{"formula": "sodium mercury selenide (Na₂HgSe₂)", "sg": "P3m1, #156", "xc": "r2SCAN+rVV10", "theoretical least direct gap [eV]": 0.24}
{"formula": "CaPtF6", "sg": "R-3", "xc": "r2SCAN+rVV10", "magnetic moment [μB/atom]": 0.00}
{"formula": "Lu₅IrPb₂ intermetallic", "sg": "I4/mcm, #140", "xc": "r2SCAN", "remark": "the magnetic order is undecided", "magnetic moment [μB/atom]": 0.00}
{"formula": "Zr₄Nb₅Ga intermetallic", "sg": "P4mm, #99", "xc": "PBE", "formation energy [eV/atom]": -0.09}